Simulation summary

Crystal; Space group; System; Theory; Remark; Result
NbCu2Al; P4/mmm; -; PET-OMAD-S (machine-learned potential); -; average volume per atom 13.6 Å^3/atom
Zr5AlSb3; P63/mcm; neutral Al vacancy, 36-atom cell; r2SCAN+SOC; -; N(E) within ~0.4 eV of EF 0.514 states/eV per atom
NiPtO3; R-3; S_O defect, 1 in 24; r2SCAN0; not the ground state; "theoretical max. energy gap near EF 3.785 eV; theoretical HOMO-LUMO energy gap ΔEHL 3.785 eV; net spin magnetic moment per cell 16 Bohr magnetons; largest local spin magnetic moment μ_spin 1.776 Bohr magnetons"
AuAgF6; P312; V_F⁰ defect, 24-atom cell, from the pure elements; HSE06; doubtful: it includes the strain energy of another functional's geometry; E_form 0.74 eV
Al2AsSb; Pmc21; V_Al⁰ defect (site 2 of 2), 64-atom cell, from the pure elements; MACE-MPA-0 (machine-learned potential); -; E_form 2.05 eV
SrCaSe2S2; Pnc2; -; r2SCAN; -; "crystallographic density Dx 3.974 g/cm3; nearest-neighbor distance averaged over all atoms 2.516 angstrom; a 7.624 angstrom; unit-cell parameter b 6.218 angstrom; c-axis lattice parameter 6.165 angstrom; average Se nearest-neighbor distance 2.257 angstrom"
Cd2OS; I-42d; (110) surface, 3.9 Å film; SevenNet-l3i5 (machine-learned potential); -; γ_surf 0.34 J/m2
Au7AgIn6Sn2; Pmm2; Ga_Sn defect (next to 2 Ag and 5 Au), 1 in 4; PBEsol; -; ΔE_sub 0.01 eV